Within r²SCAN+D4, NH3OF4 (R3) is found to have a mass per unit volume of 1.54 g cm⁻³ and a decomposition energy (negative if stable) of 2 meV per atom.
Within r²SCAN+rVV10, LiGaPo2 (Pna2_1) is found to have a mean atomic volume of 32.5 Å³/atom.
Within r²SCAN+rVV10, Cs4PtAu3 (C2/m) is found to have a magnetic moment per atom of 0.00 μ_B/atom.
In2Te2Se (Cc) was studied in r²SCAN+rVV10, where its mass per unit volume equals 5.51 g cm⁻³, its decomposition energy (negative if stable) equals 7 meV per atom and its cohesive energy equals 3.09 eV/atom.